Computed values

| Formula | Space group | Functional | Remark | Electron band mass [m₀] |
|---|---|---|---|---|
| LiAlSiO4 | I-4 | vdW-DF-cx | - | 0.48 |
| Na4Sn2Se3STe2 | P1, #1 | r²SCAN | - | 0.43 |
| InC3O6H3 | R3m | DFT-LDA | - | 0.58 |
| CsTaOBr2Cl2 | C2, #5 | r²SCAN+D3(BJ)-ATM | - | 1.70 |
| KHgBiBr3Cl3 | P1, #1 | GGA-PBEsol | doubtful: it relaxed to a cell whose proportions differ from the given one's by over 8% | 0.74 |
| Sr4MgAsP7 | Cm, #8 | r²SCAN | - | 0.45 |
| Hf2ZrTiS4Se4 | C2/m, #12 | r²SCAN+D3(BJ) | doubtful | 0.50 |
| Ag2CdSiS4 | I-42m, #121 | r²SCAN+SOC | - | 0.21 |
| ZnSiN2 | P3m1 | mTASK | - | 0.26 |
| Ba2HfO4 | Pbam, #55 | r²SCAN | - | 0.57 |
| KNaO6At2 | R3, #146 | r²SCAN | - | 0.40 |
| In2Te5 | C2/m, #12 | DFT-LDA | - | 0.28 |
| Ca3Lu4O9 | R32, #155 | GGA-PBEsol | - | 0.40 |
| Ba2NI | R-3m, #166 | r²SCAN | - | 0.55 |
| Ga7P4As2Sb | R3m | HSE | - | 0.18 |
| BiSb3Nb4O16 | P1, #1 | r²SCAN | doubtful | 1.72 |
| MgZnSi2P4 | Cm, #8 | r²SCAN+rVV10 | - | 0.37 |
| MnGa2SO3 | P1, #1 | r²SCAN | not the ground state | 0.27 |
| K2PtF4Cl2 | I4/mmm, #139 | GGA-PBEsol | - | 0.78 |
| As4SOSe4 | Cm | DFT-LDA | - | 0.20 |
| Ti4Pt4SnSi3 | P-43m, #215 | DFT-LDA | - | 0.57 |
| BaPbF4 | P4/mmm | PBEsol+D3 | - | 0.52 |
| AgAlSnTeS3 | P1, #1 | r²SCAN | - | 0.26 |
| LiSrSb | P4/nmm | DFT-LDA | doubtful | 0.51 |